Simulation summary

We ran r²SCAN on O4 Ru1 Sb1 (I4_1md) and found that its calculated density is 7.04 g/cm^3, its signed distance to the hull of all other phases (positive above) is -8 meV per atom and its atomisation energy per atom is 4.72 eV/atom.